DFT results

Crystal & Symmetry & Case & Method & Remark & γ$_{surf}$ [J m⁻²] \\
\hline
Ga37As34 & P3 & (2-1-11) surface & r2SCAN+rVV10 & - & 1.0 \\
tetragonal SiS2 & I-42d & (112) surface & r2SCAN+rVV10 & - & 0.8 \\
TlO(OH) & Pmn21 & (001) surface & r2SCAN+rVV10 & may be polar & 0.9 \\
ScRuCuTe & F$\bar{4}$3m & (111) surface plane & r2SCAN+rVV10 & - & 0.6 \\